Simulation summary

* monoclinic ZrO2 (space group P21/c), Cl on O's site next to a vacancy of O, charge -2, spin 1/2, on the O site with 4 Zr at a mean 2.21 Å and the O site with 3 Zr at a mean 2.09 Å, about C1 symmetry, nucleus: Zr with 6 O at 2.06 to 2.26 Å, 3.47 Å from the atom with the most spin: PBEsol on HSE06 geometries (remark: hardly checked against measurements for such a metal; the orbital term is left out, and may be large; the isotropic part lacks core polarization) axial ⁹¹Zr hyperfine coupling b (A∥ = a + 2b) -3.10 MHz
* HfZrO4 (space group Pc), vacancy of Hf, polar orthorhombic phase, Hf and Zr in alternate (001) planes, charge -1, spin 1/2, about C1 symmetry, nucleus: Zr with 7 O at 1.98 to 2.29 Å, 4.63 Å from the atom with the most spin: hybrid DFT (HSE06) (remark: the state is in doubt; the isotropic part lacks core polarization) axial ⁹¹Zr hyperfine coupling b (A∥ = a + 2b) -0.64 MHz